Calculated properties

| crystal | symmetry | case | method | onset of strong absorption (10 per μm) [eV] | reflectance at 589 nm [%] | refractive index at 589 nm | extinction coefficient at 589 nm | refractive index at 193 nm | extinction coefficient at 193 nm |
|---|---|---|---|---|---|---|---|---|---|
| Bi2TeO6 | Cmce | at 9 GPa | SG4 | 2.793 | 21.39 | 2.720 | 0.045 | 2.582 | 1.499 |